HSE06 predicts that Ti_Hf in HfO₂ (space group #29) (total spin moment of 2 μB in the +2 charge state and 1 μB in the +1 charge state) (remark: the same atoms are lower as another defect; from an extrapolated curve; such values missed their lab check) has a Franck–Condon shift dFC in charge state +2, from the geometry of charge state +1 of 1.12 eV and a Huang–Rhys factor in charge state +2, starting from the geometry of charge state +1 of 36.
HSE06 predicts that Ru on Al's site in wurtzite AlN (space group P63mc) (net spin 1 μB at charge 0 and 2 μB at charge -1) (remark: the spin is unsure; such values missed their lab check) has a Franck–Condon shift dFC in charge state 0, from the geometry of charge state -1 of 0.72 eV, a Huang–Rhys factor in charge state 0, starting from the geometry of charge state -1 of 9.9, an effective harmonic phonon energy of the q = 0 potential energy curve in the 0/-1 configuration coordinate diagram of 65 meV, a Franck–Condon shift dFC in charge state -1, from the geometry of charge state 0 of 0.73 eV, a Huang–Rhys factor in charge state -1, starting from the geometry of charge state 0 of 10 and an effective harmonic phonon energy of the q = -1 potential energy curve in the 0/-1 configuration coordinate diagram of 62 meV.
HISS gives Wᵢ in wurtzite GaN (space group #186) (spin state with total moment 0 μB for defect charge +4 and 1 μB for defect charge +3, metastable form of the defect at charge +4) (remark: such values missed their lab check) a Franck–Condon shift dFC in charge state +4, from the geometry of charge state +3 of 0.75 eV, a Huang–Rhys factor in charge state +4, starting from the geometry of charge state +3 of 24, an effective harmonic phonon energy of the q = +4 potential energy curve in the +4/+3 configuration coordinate diagram of 27 meV, a Franck–Condon shift dFC in charge state +3, from the geometry of charge state +4 of 0.72 eV, a Huang–Rhys factor in charge state +3, starting from the geometry of charge state +4 of 24 and an effective harmonic phonon energy of the q = +3 potential energy curve in the +4/+3 configuration coordinate diagram of 26 meV.
HSE06 predicts that Zn_Si in beta-Si₃N₄ (space group #176) (total spin moment of 1 μB in the +1 charge state and 2 μB in the 0 charge state) (remark: the spin is unsure; a lower electronic state was found; from an extrapolated curve; such values missed their lab check) has a Franck–Condon shift dFC in charge state +1, from the geometry of charge state 0 of 2.96 eV.
HSE06 gives the (C_Si–As_Si) defect complex in c-Si (total spin moment of 1 μB in the 0 charge state and 0 μB in the -1 charge state) (remark: the pair isn't bound at some charges; such values missed their lab check) a Franck–Condon shift dFC in charge state 0, from the geometry of charge state -1 of 0.14 eV, a Huang–Rhys factor in charge state 0, starting from the geometry of charge state -1 of 4.8, an effective harmonic phonon energy of the q = 0 potential energy curve in the 0/-1 configuration coordinate diagram of 30 meV, a Franck–Condon shift dFC in charge state -1, from the geometry of charge state 0 of 0.15 eV, a Huang–Rhys factor in charge state -1, starting from the geometry of charge state 0 of 4.6 and an effective harmonic phonon energy of the q = -1 potential energy curve in the 0/-1 configuration coordinate diagram of 31 meV.
HISS gives Va_O in InGaZnO₄ (space group #10) (cation-ordered structure, O site coordinated by 3 In + 1 Zn, average distance 2.12 Å, total magnetic moment 1 μB for q = +1 and 0 μB for q = 0, metastable configuration for q = 0) (remark: one charge is never the lowest (negative U); such values missed their lab check) a Franck–Condon shift dFC in charge state +1, from the geometry of charge state 0 of 1.35 eV and a Franck–Condon shift dFC in charge state 0, from the geometry of charge state +1 of 1.01 eV.
HSE06 predicts that the (Va_O–S_O) defect complex in quartz (SiO₂) (space group #154) (total spin moment of 0 μB in the 0 charge state and 1 μB in the -1 charge state) (remark: the same atoms are lower as another defect; from an extrapolated curve; such values missed their lab check) has a Franck–Condon shift dFC in charge state -1, from the geometry of charge state 0 of 1.67 eV and a Huang–Rhys factor in charge state -1, starting from the geometry of charge state 0 of 53.
HISS gives Hg on Si's site in zinc-blende SiGe (space group F-43m) (an ordered alloy, net spin 2 μB at charge 0 and 1 μB at charge -1) (remark: the spin is unsure; such values missed their lab check) a Franck–Condon shift dFC in charge state 0, from the geometry of charge state -1 of 0.13 eV, a Huang–Rhys factor in charge state 0, starting from the geometry of charge state -1 of 9.6, an effective harmonic phonon energy of the q = 0 potential energy curve in the 0/-1 configuration coordinate diagram of 13 meV, a Franck–Condon shift dFC in charge state -1, from the geometry of charge state 0 of 0.16 eV, a Huang–Rhys factor in charge state -1, starting from the geometry of charge state 0 of 9.9 and an effective harmonic phonon energy of the q = -1 potential energy curve in the 0/-1 configuration coordinate diagram of 16 meV.
r2SCAN gives Va_Zr in monoclinic ZrO₂ (space group #14) (spin state with total moment 0 μB for defect charge -2 and 1 μB for defect charge -3, metastable form of the defect at charge -3) (remark: one charge is never the lowest (negative U); from an extrapolated curve; such values missed their lab check) a Franck–Condon shift dFC in charge state -2, from the geometry of charge state -3 of 2.68 eV and a Franck–Condon shift dFC in charge state -3, from the geometry of charge state -2 of 3.76 eV.
r2SCAN gives Nb_Si in 4H-SiC (quasi-cubic Si site, spin moment 0 μB in charge state +1 and 1 μB in charge state 0) (remark: such values missed their lab check) a Franck–Condon shift dFC in charge state +1, from the geometry of charge state 0 of 0.35 eV, a Huang–Rhys factor in charge state +1, starting from the geometry of charge state 0 of 6.7, an effective harmonic phonon energy of the q = +1 potential energy curve in the +1/0 configuration coordinate diagram of 43 meV, a Franck–Condon shift dFC in charge state 0, from the geometry of charge state +1 of 0.32 eV, a Huang–Rhys factor in charge state 0, starting from the geometry of charge state +1 of 6.4 and an effective harmonic phonon energy of the q = 0 potential energy curve in the +1/0 configuration coordinate diagram of 40 meV.
HISS gives Cr_Ga in beta-Ga₂O₃ (4-fold O-coordinated Ga site, mean distance 1.84 Å, total magnetic moment 0 μB for q = +3 and 1 μB for q = +2) (remark: such values missed their lab check) a Franck–Condon shift dFC in charge state +3, from the geometry of charge state +2 of 1.24 eV, a Huang–Rhys factor in charge state +3, starting from the geometry of charge state +2 of 27, an effective harmonic phonon energy of the q = +3 potential energy curve in the +3/+2 configuration coordinate diagram of 41 meV, a Franck–Condon shift dFC in charge state +2, from the geometry of charge state +3 of 1.29 eV, a Huang–Rhys factor in charge state +2, starting from the geometry of charge state +3 of 28 and an effective harmonic phonon energy of the q = +2 potential energy curve in the +3/+2 configuration coordinate diagram of 41 meV.
HISS predicts that Va_O in HfZrO₄ (space group #7) (O site, 2 Hf + 2 Zr neighbours at a mean 2.19 Å, net moment 1 μB at charge +1 and 0 μB at charge 0, metastable form at charge +1) (remark: such values missed their lab check) has a Franck–Condon shift dFC in charge state +1, from the geometry of charge state 0 of 1.05 eV, a Huang–Rhys factor in charge state +1, starting from the geometry of charge state 0 of 31, an effective harmonic phonon energy of the q = +1 potential energy curve in the +1/0 configuration coordinate diagram of 28 meV, a Franck–Condon shift dFC in charge state 0, from the geometry of charge state +1 of 1.03 eV, a Huang–Rhys factor in charge state 0, starting from the geometry of charge state +1 of 29 and an effective harmonic phonon energy of the q = 0 potential energy curve in the +1/0 configuration coordinate diagram of 29 meV.